Simulation summary

At the HSE level, NiGeTe (Pmn21) shows a theoretical E_gap of 0.0 eV.
According to r2SCAN+rVV10, C20H14CuO10 (P-1) has a Cu 3d orbital occupancy per atom of 9.2, a mean energy of the filled copper 3d states measured from the valence band edge of -1.96 eV, a H 1s orbital occupancy per atom of 0.6, a mean energy of the filled hydrogen 1s states measured from the valence band edge of -6.52 eV, a C 2p orbital occupancy per atom of 2.5 and a mean energy of the filled carbon 2p states measured from the valence band edge of -5.49 eV.
At the r2SCAN+rVV10 shifted to the HSE06 gap level, C2H6Br2S (P21/c) shows a long-wavelength refractive index of 2.02, a clamped-ion dielectric permittivity ε(∞) of 4.09, a refractive index at a wavelength of 589 nm of 2.15, a long-wavelength refractive-index anisotropy of 0.461, a double refraction for 589 nm light of 0.604 and an Abbe number Vd of 9.5.
According to r2SCAN+rVV10, Cs3AgO2 (Pnnm) has a Pugh ratio (K/G) of 2.52, a speed of longitudinal sound waves of 2.67 km s⁻¹, a sound velocity vT (shear mode) of 1.36 km s⁻¹, an average sound velocity of 1.52 km s⁻¹, a ΘD of 149 K and a κ_min of 0.33 W/m-K.
At the r²SCAN level, Mg5PtAu4 (P4/mmm) shows a formation energy of -0.7 eV/atom.
At the r²SCAN level, BaCaLa2Pt (P4/mmm) shows an Im ε_inter at ħω = 0.5 eV of 60, an Im ε_inter at ħω = 0.75 eV of 36, an Im ε_inter at ħω = 1 eV of 26, an Im ε_inter at ħω = 1.25 eV of 22, an Im ε_inter at ħω = 1.5 eV of 16 and an Im ε_inter at ħω = 2 eV of 14.
According to r²SCAN, La2MgPd4Sn3 (P-4m2) has a Fermi-level DOS projected onto La 5d orbitals (per eV per La atom) of 0.81, a Fermi-level DOS projected onto La 4f orbitals (per eV per La atom) of 0.081, a Fermi-level DOS projected onto Pd 4d orbitals (per eV per Pd atom) of 0.24, a Fermi-level DOS projected onto Sn 5s orbitals (per eV per Sn atom) of 0.033 and a Fermi-level DOS projected onto Sn 5p orbitals (per eV per Sn atom) of 0.54.
According to r²SCAN, La2Cu4Zn3Ga (P-4m2) has an average atomic basin volume of lanthanum from Bader analysis of 22.3 Å^3, an average atomic basin volume of copper from Bader analysis of 17.1 Å^3, an average atomic basin volume of zinc from Bader analysis of 16.7 Å^3 and an average atomic basin volume of gallium from Bader analysis of 18.5 Å^3.
At the r²SCAN level, FeRhAu (Cmcm) shows a volume-normalised absorption cross-section of a small spherical particle in water over 400–700 nm of 13 μm²/μm³ and a volume-normalised absorption cross-section of a small spherical particle in water over 700–1350 nm of 4.1 μm²/μm³.
At the r²SCAN level, Ag4Al3 (P-1) shows a C24 of 1.7 GPa, a C25 of 7.2 GPa, a C26 of -2.8 GPa, a C34 of 7.3 GPa, a C35 of -0.7 GPa and a C36 of 12.8 GPa.
At the r²SCAN level, Pd2Pt2Au3 (C2/m) shows a Fermi-level DOS projected onto Pd 4d orbitals (per eV per Pd atom) of 1.22, a Fermi-level DOS projected onto Pt 5d orbitals (per eV per Pt atom) of 1.37 and a Fermi-level DOS projected onto Au 5d orbitals (per eV per Au atom) of 0.22.
According to r²SCAN, MoZnSn4 (I4/mcm) has a magnitude of the Mo spin magnetic moment with spin-orbit coupling of 0.31 μB and a net spin magnetic moment including spin–orbit interaction of 0.46 μB per formula unit.
At the r²SCAN level, Sc2MgRh3 (P-3m1) shows a real permittivity ε′ at 633 nm of -5.9 and an imaginary part of the relative permittivity at 633 nm of 13.
According to r²SCAN, LaNiSi (P63/mmc) has an energy width ΔE of the hyperbolic window of 0.00 eV and an average imaginary part of the interband relative permittivity (800–2500 nm) of 37.
According to r²SCAN, Ca3MgPt3 (Cmcm) has an average net Bader charge per Ca atom of 1.37 e, an average net Bader charge per Mg atom of 1.43 e and an average net Bader charge per Pt atom of -1.84 e.
At the r²SCAN level, MnSi3P3 (P21) shows a DOS at EF of 0.21 per eV per atom.
According to r2SCAN+rVV10, Ca2ZnBiSb (Pmmn) has a C44 of 22.6 GPa, a C55 of 25.7 GPa and a C66 of 26.3 GPa.
At the r2SCAN+rVV10 shifted to the HSE06 gap level, TlCuScBr6 (C2) shows a 589 nm refractive index for polarization 22° off the c-axis of 1.70, an index of refraction for b-polarized light (589 nm) of 1.89 and an index of refraction at 20° to the a-axis for a wavelength of 589 nm of 2.10.
At the r²SCAN level, Sr2Zn (C2/m) shows a formation energy of -0.1 eV/atom.
According to r2SCAN+U, CuMnWO6 (P42nm) has a magnitude of the Cu spin magnetic moment with spin-orbit coupling of 0.72 μB and a magnitude of the Mn spin magnetic moment with spin-orbit coupling of 2.56 μB.
At the r²SCAN level, Sr3PdIn3 (C2/m) shows a Pd 4d orbital occupancy per atom of 9.5, an occupied Pd 4d band centre relative to EF of -2.96 eV, an In 5s orbital occupancy per atom of 1.5, an occupied In 5s band centre relative to EF of -5.28 eV, an In 5p orbital occupancy per atom of 2.6 and an occupied In 5p band centre relative to EF of -1.56 eV.
According to r2SCAN+rVV10, CsHgTe (Immm) has a density of states effective mass for electrons of 1.0 m_0, an effective conduction band density of states (300 K) of 2.5e+19 cm^-3, an E_CB2 − E_CB1 of 0.88 eV, an effective mass of a hole (m*h) of 0.38 m_0, a hole DOS mass mdh of 1.6 m_0 and a Nv at room temperature of 4.9e+19 cm^-3.
At the r²SCAN level, Sr2IrInN (P4/mmm) shows a bulk modulus B0 of 68 GPa.
According to r2SCAN+SOC, Ba4PtTi2O10 (Cmce) has a VB spin splitting of 0.00 meV, a valence-band spin-splitting coefficient α of 0.00 eV Å, a conduction band spin-splitting energy of 0.00 meV and a conduction-band spin-splitting coefficient α of 0.00 eV Å.